Calculated properties

formula  symmetry  method  ε′(633 nm)  imaginary part of the dielectric function at 633 nm
tetragonal MgZr₄Pd  P4/mmm, no. 123  r2SCAN  -5.0  26